K₂InIO₆ in #225, ion: H, by: interstitial, directions: 3 | a learned potential (on structures that it relaxed and DFT didn't) | MLIP hydrogen interstitial migration energy for three-dimensional diffusion 0.63 eV
Ba₃SrIn₂Ta₂O₁₂ in #224, ion: H, by: interstitial, directions: 3 | a learned potential (on structures that it relaxed and DFT didn't) | MLIP hydrogen interstitial migration energy for three-dimensional diffusion 0.62 eV